DFT results

compound, case, functional, remark, log10 of the desorption rate constant in s⁻¹ (200 °C), log10 of the desorption rate constant in s⁻¹ (300 °C), log10 of the desorption rate constant in s⁻¹ (400 °C)
iPr-dad adsorbed on Ni/Si-terminated NiSi(010) (axes b < a < c), "iPr-dad: 1,4-diisopropyl-1,4-diazabutadiene", detailed balance with unit sticking on rev-vdW-DF2, this method missed its lab check on binding energies, -14.2, -8.3, -4.1